CdHgTe2 [P3m1], Tl substituting for Hg, 1 in 9 | DFT (LDA) | calculated gap between filled and empty levels 0.000 eV
tetragonal Rb$_2$PdF$_5$ [P4/mmm], Br on the F site (BrF) (6-fold site), site fraction 1/20 | SevenNet-l3i5 (machine-learned potential) | substitution energy 2.3 eV
hexagonal Sn$_2$SiGe [P6$_3$mc] | DFT-PBEsol | volume 28 Å³/atom
rhombohedral Al$_4$NP$_3$ [R3m] | BEEF-vdW | hole mass (harmonic mean over directions) 0.398 m_e
tetragonal MoPd$_6$Zn [P4/mmm] | DFT-r2SCAN | density of states within about 0.4 eV of the Fermi level 0.595 states/eV per atom
HfZrTa2Ge2 [I4mm], V substituting for Ta, 1 in 10 | r2SCAN+SOC | density of states within about 0.4 eV of the Fermi level 0.458 states/eV per atom
monoclinic Ga$_7$AlN$_5$P$_3$ [Pm], C on the N site (CN) (site 1 of 5), site fraction 1/10 | DFT-r2SCAN | substitution energy 2.0 eV
HfZrMn3Ge4 [Fmm2] | DFT-r2SCAN (remark: doubtful: it includes the strain energy of another functional's geometry) | energy of formation -0.4 eV/atom
tetragonal Ti$_3$PdNi$_2$ [P4/mmm], (101) facet, film thickness 10.8 Å | DFT-PBEsol | work function 4.3 eV
hexagonal Sc$_3$PtZn$_3$Si$_2$ [P-62m] | GAM | calculated band gap 0.0 eV
hexagonal La$_2$Cu$_3$Si [P6$_3$/mmc], neutral missing Si atom (VSi), calculated in a cell of 36 atoms | r2SCAN+SOC | density of states within about 0.4 eV of the Fermi level 0.449 states/eV per atom
monoclinic lead titanium oxide [C2/m] | DFT-HSE06 | calculated band gap 3.7 eV